Calculated properties

Q: What does PBEsol on r2SCAN+rVV10 geometries give for a slab model of the monoclinic Hf0.5Zr0.5O2 (-101) surface (P21/c, free-standing, 8 cation layers) (Hf and Zr in alternate planes, with 1 × (O replaced by 2 Cl) on each face per 35 Å² cell) (remark: not checked against measurements)?
A: The specific surface energy (mean of both faces, relative to the crystal and free HCl and H2O at 0 K) is 0.49 J m-2, the energy with respect to the bulk monoclinic (P21/c) phase and isolated HCl and H2O molecules at 0 K is 135.0 meV per cation, the ΔE_rxn per O exchanged for 2 Cl (clean-slab reference, HCl consumed, H2O formed, negative if favored) is -1.987 eV and the unsigned vacuum potential jump ΔV_vac between opposite faces is 0.00 eV.